DFT results

hydroxylated α-Al₂O₃(0001) surface with 15.3 bridging OH groups per nm², Br atom (bonded to Ti; accepting an H bond from O; one of 4 alike) of intact adsorbed TiBr4, coverage 0.73 per nm² by HSE06 ΔSCF on r²SCAN+rVV10 geometries (remark: its lab check passed, but had no case like this) => core-level Br 3d5/2 binding energy (from the vacuum level of the adsorbate-free surface, calibrated to one measured line) 72.37 eV
vanadium–indium neutral-atom pair in isolation, lowest electronic state found, relative to the separate atoms by scalar-relativistic PBE0 (remark: not checked against measurements) => interaction energy (0.6 Å apart) 1034.1 eV, interaction energy (0.7 Å apart) 587.2 eV, interaction energy (0.8 Å apart) 354.7 eV, interaction energy (0.9 Å apart) 225.9 eV, interaction energy (1 Å apart) 149.0 eV, interaction energy (1.1 Å apart) 100.3 eV
monoclinic zirconia (P2₁/c), C_O center, charge +1, spin 1/2, on the O site with 3 Zr at a mean 2.09 Å, about C1 symmetry, nucleus: C with 1 O at 1.38 Å and 3 Zr at 2.28 to 2.50 Å, part of the defect and with the most spin by HSE06 (remark: this charge is never the stable one) => principal ¹³C hyperfine value (smallest in size) 3.85 MHz, principal ¹³C hyperfine value (middle in size) -5.06 MHz, principal ¹³C hyperfine value (largest in size) 173 MHz, core-polarization part of the isotropic ¹³C hyperfine coupling -67.9 MHz
amorphous In-Zn oxide (In:Zn = 5:1), Zn atom (neighbours O at 1.98, 2.03, 2.03 and 2.09 Å; H at 1.85 Å; nearest metal Zn at 2.98 Å; 1.85 Å from the defect) at interstitial H (charge 0; as H on metal; nearest metals Zn at 1.9 Å, Zn at 2.8 Å, Zn at 3.0 Å, In at 3.0 Å and In at 3.1 Å) by LAK on r²SCAN geometries (remark: a learned potential made the glass; the isotropic part lacks core polarization; this form is never the stable one in HSE06) => isotropic ⁶⁷Zn hyperfine coupling -45.2 MHz, principal ⁶⁷Zn hyperfine value (smallest in size) -36.3 MHz, principal ⁶⁷Zn hyperfine value (middle in size) -43.0 MHz, principal ⁶⁷Zn hyperfine value (largest in size) -56.2 MHz